## oxidative insertion of Ru(dmbd)(CO)2 into H2S affording RuH(dmbd)(SH)(CO)2 in the gas phase, dmbd: 2,3-dimethylbutadiene
ωB97X-D3(BJ) results
Ru Hirshfeld charge (first reactant): 0.30 e
d(S–H) of the reacting bond in the second reactant: 1.34 Å
second-reactant Mayer bond order for the S–H bond that undergoes reaction: 0.99
S Hirshfeld charge (reactant 2): -0.13 e

## gas-phase oxidative addition Ru(Me-amd)2(CO) + N2H4 → Ru(Me-amd)2(NH2)2(CO), Me-amd: N,N'-dimethylacetamidinate
ωB97X-D3(BJ) results
Ru Hirshfeld charge (first reactant): 0.47 e
interatomic distance of the second reactant's N–N bond involved in the reaction: 1.42 Å
Mayer bond order (MBO) of the second reactant's reacting N–N bond: 1.08
q_Hirshfeld(N) at the reaction site in reactant 2: -0.23 e

## oxidative insertion of Ru(dmbd)(CO)2 into HBr affording RuH(dmbd)Br(CO)2 in the gas phase, dmbd: 2,3-dimethylbutadiene
ωB97X-D3(BJ) results
Ru Hirshfeld charge (first reactant): 0.30 e
d(Br–H) of the reacting bond in the second reactant: 1.42 Å
second-reactant Mayer bond order for the Br–H bond that undergoes reaction: 0.99
Br Hirshfeld charge (reactant 2): -0.10 e